DFT results

B5AlP5As [P3m1], +1.5% uniaxial strain parallel to [11-20]
functional: HSE06
remark: doubtful
calculated band gap: 0.39 eV

MoCs2Br5I [I4mm], (001) plane strained biaxially by -0.75%
functional: PBEsol+DMFT
calculated band gap: 0.00 eV

Hg6TeSe5 [P1]
functional: HSE06
calculated band gap: 0.98 eV

Ga4BAs4Sb [R3m]
functional: r2SCAN
calculated band gap: 0.00 eV